Simulation summary

When monoclinic ordered Hf₀.₂₅Zr₀.₂₅Ti₀.₅Si₀.₅Ge₀.₅ [Pm, monoclinic] (superlattice with 1/1 periodicity) is calculated with DFT-PBEsol (remark: doubtful: it includes the strain energy of another functional's geometry), the formation energy is -0.81 eV per atom.
We ran DFT-PBE on SrPd2AsSb [I4mm] and found that its formation energy is -0.75 eV per atom.
We ran TPSS on orthorhombic AlP₄Sb₃ [Pmm2, orthorhombic] (remark: doubtful: it includes the strain energy of another functional's geometry) and found that its formation energy is 0.00 eV per atom.
We ran SevenNet-l3i5+D3(BJ) (machine-learned potential) on rhombohedral AgF₄Y [R3̄m, rhombohedral] and found that its formation energy is -3.08 eV per atom.
When Mg3Zn3SSe5 [Cm] (2 + 2 superlattice) is calculated with PET-OMat-S (machine-learned potential), the formation energy is -0.99 eV per atom.
When Pt2Ni2GeSi3 [Pm] is calculated with PET-OMat-S (machine-learned potential), the formation energy is -0.52 eV per atom.
We ran MACE-MPA-0 (machine-learned potential) on monoclinic GeHfO₈SiSn [P2, monoclinic] (superlattice with 2/2 periodicity) and found that its formation energy is -2.48 eV per atom.
We ran PET-OMat-S+D3(BJ) (machine-learned potential) on MoSTe [R3m] and found that its formation energy is -0.60 eV per atom.
We ran vdW-DF-cx on trigonal ordered PbS₀.₅Se₀.₅ [P3m1, trigonal] (remark: doubtful: it includes the strain energy of another functional's geometry) and found that its formation energy is -0.60 eV per atom.
We ran r²SCAN+rVV10 on orthorhombic AgCu₃Ni₂Sn₂ [Pmm2, orthorhombic] (remark: doubtful: it includes the strain energy of another functional's geometry) and found that its formation energy is 0.03 eV per atom.
When hexagonal MoNbS₄ [P6̄m2, hexagonal] is calculated with optB88-vdW (remark: doubtful: it includes the strain energy of another functional's geometry), the formation energy is -1.18 eV per atom.
We ran DFT-PBEsol on orthorhombic NbP₄Re₂W [Pmm2, orthorhombic] (superlattice with 1/1 periodicity) and found that its formation energy is -0.51 eV per atom.
When monoclinic ordered Cd₀.₂₅Mg₀.₇₅Se [Cm, monoclinic] is calculated with WC, the formation energy is -1.10 eV per atom.
When trigonal ordered Ba₀.₅Ca₀.₅Al₂PbSi [P3m1, trigonal] (superlattice with 2/2 periodicity) is calculated with PBE+D3(BJ) (remark: doubtful: it includes the strain energy of another functional's geometry), the formation energy is -0.12 eV per atom.
We ran rev-vdW-DF2 on trigonal MoReSSeTe₂ [P3m1, trigonal] (superlattice with 1/1 periodicity) and found that its formation energy is -0.25 eV per atom.
We ran DFT-r2SCAN on tetragonal ordered VTa₀.₅Nb₀.₅O₄ [P4̄m2, tetragonal] (superlattice with 1/1 periodicity) (remark: doubtful: it includes the strain energy of another functional's geometry) and found that its formation energy is -2.86 eV per atom.